{"formula": "ZnSnO₂ (zinc tin oxide)", "sg": "P4mm, No. 99", "case": "3 GPa", "xc": "vdW-DF-cx", "remark": "doubtful", "hole mass (harmonic mean over directions) [m_e]": 0.560}
{"formula": "TiSiC₂", "sg": "Cm, No. 8", "xc": "r2SCAN", "hole mass (harmonic mean over directions) [m_e]": 0.890}
{"formula": "BiAgSeTe", "sg": "R3m, No. 160", "xc": "PBEsol", "hole mass (harmonic mean over directions) [m_e]": 0.247}
{"formula": "HfZr2O6", "sg": "C2", "xc": "PBE", "remark": "doubtful", "hole mass (harmonic mean over directions) [m_e]": 2.158}
{"formula": "kutnohorite MnCaC₂O₆", "case": "same cell size and shape as CaMgC₂O₆", "xc": "r2SCAN", "remark": "doubtful", "hole mass (harmonic mean over directions) [m_e]": 3.432}
{"formula": "AgLi₂F₃ (silver lithium fluoride)", "sg": "Immm, No. 71", "case": "4.5 GPa", "xc": "r²SCAN+D3(BJ)", "hole mass (harmonic mean over directions) [m_e]": 1.376}
{"formula": "Mg2Zn2Si4P3N5", "sg": "P1", "case": "+1% uniaxial strain along [100]", "xc": "PBE", "hole mass (harmonic mean over directions) [m_e]": 2.174, "energy relative to the unstrained cell [meV/atom]": 1.054, "uniaxial stress, positive in tension [GPa]": 2.437}
{"formula": "InGaAl₂P₄ (indium gallium aluminum phosphide)", "sg": "Pm, No. 6", "case": "uniaxial [010] strain of +1.5%", "xc": "r2SCAN", "hole mass (harmonic mean over directions) [m_e]": 0.384, "energy relative to the unstrained cell [meV/atom]": 1.867, "uniaxial stress, positive in tension [GPa]": 1.861}
{"formula": "Ga₄Br₇ (gallium bromide)", "sg": "R-3m, No. 166", "xc": "r2SCAN", "hole mass (harmonic mean over directions) [m_e]": 2.473}
{"formula": "Ge₂SSe", "sg": "Pmn2₁, No. 31", "xc": "rev-vdW-DF2", "hole mass (harmonic mean over directions) [m_e]": 0.301}
{"formula": "WMoO6", "sg": "Pmm2", "xc": "PBE+rVV10L+U", "remark": "doubtful", "hole mass (harmonic mean over directions) [m_e]": 1.652}
{"formula": "GeSi₅N₈", "sg": "I-4, No. 82", "case": "biaxial ε∥ = -1%, (110) plane", "xc": "GFN1-xTB (tight binding)", "remark": "doubtful", "hole mass (harmonic mean over directions) [m_e]": 2.548}
{"formula": "WMoS₄ (tungsten molybdenum sulfide)", "sg": "Pmma, No. 51", "case": "1 GPa", "xc": "PBE+D3(BJ)", "hole mass (harmonic mean over directions) [m_e]": 0.651}
{"formula": "BaTiO₃ (barium titanium oxide)", "sg": "Pm-3m, No. 221", "case": "same cell size and shape as PbTiO₃", "xc": "PBEsol", "remark": "doubtful", "hole mass (harmonic mean over directions) [m_e]": 1.115}
{"formula": "ScIn₂GaO₆ (scandium indium gallium oxide)", "sg": "R3, No. 146", "case": "biaxial ε∥ = -0.75%, (0001) plane", "xc": "PBEsol", "remark": "doubtful", "hole mass (harmonic mean over directions) [m_e]": 1.637}
{"formula": "LiCuCl₂ (lithium copper chloride)", "sg": "R-3m, No. 166", "xc": "PBE", "hole mass (harmonic mean over directions) [m_e]": 2.035}